| compound | method | distance from As to Ga (the 4 nearest Ga) [Å] | stretching force constant between As and Ga (the 4 nearest Ga) [eV/Å²] |
|---|---|---|---|
| ZB GaAs | DFT-r2SCAN | 2.46 | 5.9 |